ordered ZnS0.8Se0.2 in No. 44
functional: DFT-PBEsol
volume: 19.8 Å³/atom

ScNbAl4 in F-43m
functional: RPA@r²SCAN
formation energy: -0.43 eV/atom